Calculated properties

cubic diamond (carbon), substitutional silicon impurity, electrically neutral, 1x10^20 defects/cc | PBEsol (partly with r2SCAN force constants) + T-matrix and Boltzmann transport (remark: the same calculation in r2SCAN missed its lab check) | mean phonon-defect scattering rate at 4 THz (force-constant perturbation only) 0.078 ns⁻¹ | mean phonon-defect scattering rate at 6 THz (force-constant perturbation only) 0.41 ns⁻¹ | mean phonon-defect scattering rate at 8 THz (force-constant perturbation only) 1.4 ns⁻¹ | mean phonon-defect scattering rate at 12 THz (force-constant perturbation only) 9.4 ns⁻¹ | mean phonon-defect scattering rate at 16 THz (force-constant perturbation only) 76 ns⁻¹ | mean phonon-defect scattering rate at 24 THz (force-constant perturbation only) 59 ns⁻¹
single Ga adatom on a free-standing pristine 1T-SnS2 monolayer | rev-vdW-DF2 on r2SCAN+rVV10 geometries (remark: the same calculation in r2SCAN+rVV10 missed its lab check) | binding energy at the most stable site, relative to the free atom (positive = bound) 2.92 eV | E_TS − E_free atom for penetration through the sheet 0.55 eV
missing oxygen atom in a low-density amorphous InGaZnO4 network of 5.24 g/cm³, simulation cell of 168 atoms, sample ID 3 | DFT (r2SCAN) (remark: a learned potential made the glass; not checked against measurements; corrected for the glass's own relaxation) | minimax barrier for long-range diffusion starting at the lowest-energy site, charge state +2 1.60 eV
bare W(110) slab, reaction Hf(NO3)4 → HfN4O12* (with its ring open) at a full inhibitor layer of aniline (bound by aniline → C6H6N* + ½ H2; 2.0 per nm²), less one molecule per cell,, A = 1.48 nm², P = 10 Pa | transition-state theory on rev-vdW-DF2//r2SCAN+rVV10 (remark: not checked against measurements; an upper limit; other bonds change too; the adsorbed precursor is ionized, so this holds only at about one per cell; with estimated vibrations) | log10 of the site-normalised net rate (s⁻¹) at 150 °C, parallel reactions not considered 4.1 | log10 of the site-normalised net rate (s⁻¹) at 250 °C, parallel reactions not considered 4.0 | log10 of the site-normalised net rate (s⁻¹) at 350 °C, parallel reactions not considered 4.0
In-Ga-Zn oxide (amorphous, 2:1:2 metal atomic ratio), Zn atom (with a share of the trapped electrons; neighbours O at 2.02, 2.07 and 2.08 Å; nearest metal Zn at 2.51 Å; 1.6 Å from the defect) at an O vacancy (charge 0; the missing O was bonded to 2 In and 2 Zn; nearest metals Zn at 1.6 Å, Zn at 1.7 Å, In at 1.9 Å, In at 2.6 Å and Ga at 3.4 Å) | HSE06 on r2SCAN geometries (remark: such values missed their lab check; a learned potential made the glass) | ⁶⁷Zn NMR quadrupolar coupling parameter C_Q 19.7 MHz | quadrupolar asymmetry 0.26
AlCl2F adsorbed on Al-terminated Al3Ti(110) | rev-vdW-DF2 (remark: this method missed its lab check) | energy of adsorption (negative = exothermic) -2.13 eV | ΔE_f [Al(s), HCl(g), HF(g), H2(g) reference] -5.38 eV
thermal ALD process for TaSi2 with TaBr5 as the first precursor and SiH3Cl as the second reactant on Si-terminated TaSi2(10-12), doses: 10 Pa for 2 s then 100 Pa for 10 s, with 5 s purges | a mean-field microkinetic model on r2SCAN+rVV10//rev-vdW-DF2 (worse than guessing on published processes) (remark: this model missed its lab check; some by-products' volatility is assumed; saturation is unsure, as dense layers rebuild the surface; the window has gaps; a dose's limit may be the assumed depth at some temperatures; near this end, may be a numerical spike) | T_low of the atomic layer deposition window, scanned from 50 to 400 °C 250 °C
otherwise uncovered (2×1) Si(001) with SB steps in the rebonded configuration, reaction Cl* + H* → HCl(g) (recombinative desorption) at the two atoms of the upper terrace's last dimer (Si-Cl and Si-H), 4.73 nm² slab cell | RPBE//r2SCAN+rVV10 (remark: not checked against measurements; other bonds change too; the steps were kept buckled, though a level form with spins is lower in some methods) | reaction energy including product desorption 2.28 eV
amorphous In-Ga-Zn oxide (In:Ga:Zn = 3:1:2), Ga atom (neighbours O at 1.84, 1.85 and 1.87 Å; H at 1.59 Å; nearest metal Ga at 3.08 Å; 1.59 Å from the defect) at an O vacancy holding two H (charge 0; as two H on metals; the missing O was bonded to 2 In and 1 Ga; nearest metals Ga at 1.8 Å, In at 2.1 Å, In at 2.4 Å, Ga at 3.4 Å and Zn at 3.5 Å) | DFT (r2SCAN) (remark: not checked against measurements; a learned potential made the glass; with the core hole its sign may differ) | initial-state Ga 1s binding energy relative to the average for gallium in the defect-free film 0.55 eV | initial-state ΔBE(Ga 1s) vs. the same atom without the defect 0.47 eV
free-standing (100) slab of polar orthorhombic (Pca21) HfO2 with 6 cation layers, polar axis c, 1×2 cell, bare, doped with 1 Ti for Hf per 51 Å² cell, dopants in the middle layers | r2SCAN+rVV10 (remark: not checked against measurements; the doped film is only metastable) | mean effective coordination number (ECoN) of Ti 5.3 | ⟨d_bond⟩ of Ti 1.956 Å | average net Bader charge per Ti atom 2.34 e | mean bond-vector change far from the dopant atoms 0.04 Å
pair of neutral Mn and Re atoms in vacuum, lowest-energy state found, separate α and β spatial orbitals | scalar-relativistic LDA (remark: unlike r2SCAN's) | net unpaired electron count at an internuclear distance of 0.45 Å 0.00
amorphous carbon-doped silicon oxide (SiCOH) with a methyl/Si molar ratio of two thirds (represented by Si27C18O45H54), reaction Si-CH3 + H2O → Si-OH + CH4 of one molecule with one Si-CH3 bond, scission of a representative 1.84 Å bond, with 3 O and 1 C around the attacked silicon and 3 H and 1 Si around the leaving carbon, whose other bonds lie 109°, 110° and 113° from it | PBE0-D3(BJ) on r2SCAN+rVV10 geometries (remark: the glass is a bond-switching model) | calculated gamma-point energy gap of the simulation cell before exposure to the molecule 7.88 eV | calculated HOMO–LUMO gap of the reactant-complex cell at Γ 7.61 eV | calculated zone-center band gap of the transition-state supercell 6.68 eV | calculated cell bandgap at the Γ point after the reaction 7.98 eV
monoclinic HZO (Pc), diffusion of interstitial fluorine, an ordered alloy, path: the lowest for long-range travel along one line, charge -1 | DFT (r2SCAN) (remark: a rival form or path lies close; not checked against measurements) | volume of migration, defined as +∂E_m/∂p -0.1 Å^3 | rate of change of the diffusion barrier with equibiaxial tensile strain in the (001) plane 76 meV/% | strain coefficient of the migration energy under uniaxial tension along [100] 13 meV/%
α-aluminum oxide, carbon-on-aluminum substitution, charge +3, spin 1, about C1 symmetry, nucleus: O with 4 Al at 1.88 to 2.05 Å, 2.41 Å from the atom with the most spin | hybrid DFT (HSE06) | p-projected spin magnetization within the atom's PAW sphere 0.176 electrons
Hf0.5Zr0.5O2 (polar orthorhombic Pca2₁) doped with Mg on 6.25% of the cation sublattice and charge-balanced by vacancies on 3.12% of O sites, zero stress, single Hf15Zr15Mg2O62 SQS, lowest-energy unconstrained switching path found, 32 f.u. reversed | DFT (r2SCAN) (remark: not checked against measurements) | polarisation switching barrier 25.9 meV per formula unit
bare Pt(111), etch step HBr(g) → Br (on 3 Pt) + H (on 1 Pt) (HBr breaking its H-Br bond), 1.07 nm² cell | r2SCAN+rVV10 (remark: its electronic state is in doubt) | zero-point vibrational energy correction to the reaction energy, separated reactants to product 0.05 eV